Simulation summary

When hexagonal Ag3Cu2Sc3 (No. 189) is calculated with r2SCAN, the field gradient Vzz (Sc) is 1.65 ×10²¹ V/m², the field gradient's asymmetry (Sc) is 0.59, the quadrupole coupling size (Sc) is 8.79 MHz, the highest NQR line (Sc) is 1.82 MHz, the field gradient Vzz (Cu) is 3.42 ×10²¹ V/m² and the field gradient's asymmetry (Cu) is 0.00.
When Sr2Pd5In4 (Fmmm) is calculated with r2SCAN, the elastic constant (C11) is 114 GPa, the elastic constant (C12) is 47.3 GPa, the elastic constant (C13) is 76.0 GPa, the elastic constant (C22) is 91.6 GPa, the elastic constant (C23) is 57.9 GPa and the elastic constant (C33) is 154 GPa.
We ran r2SCAN on cubic AlPd6Y12 (No. 204) and found that its electrons per atom (filled shells, Y 4d) is 1.9, its band centre from the Fermi level (filled shells, Y 4d) is -1.52 eV, its electrons per atom (filled shells, Pd 4d) is 9.3, its band centre from the Fermi level (filled shells, Pd 4d) is -3.57 eV, its electrons per atom (filled shells, Al 3p) is 2.7 and its band centre from the Fermi level (filled shells, Al 3p) is -1.43 eV.
When hexagonal Zn2La (No. 194) is calculated with r2SCAN, the mean Bader charge (La) is 1.13 e and the mean Bader charge (Zn) is -0.56 e.
When trigonal Al12Cu7La2 (No. 147) is calculated with r2SCAN, the volume is 16.6 Å³ per atom.
We ran r2SCAN+rVV10 on monoclinic La10As3Se7 (No. 12) and found that its nearest neighbours (La–As) is 3.00 Å and its nearest neighbours (La–Se) is 3.05 Å.
When rhombohedral Ce4Si3S12 (No. 161) is calculated with r2SCAN, the mean Bader charge (Ce) is 1.95 e, the mean Bader charge (Si) is 2.71 e and the mean Bader charge (S) is -1.33 e.
We ran r2SCAN on PtZnGe (F-43m) and found that its electrons per atom (filled shells, Pt 5d) is 9.1, its band centre from the Fermi level (filled shells, Pt 5d) is -3.93 eV, its electrons per atom (filled shells, Zn 3d) is 10, its band centre from the Fermi level (filled shells, Zn 3d) is -7.41 eV, its electrons per atom (filled shells, Ge 4s) is 1.6 and its band centre from the Fermi level (filled shells, Ge 4s) is -8.88 eV.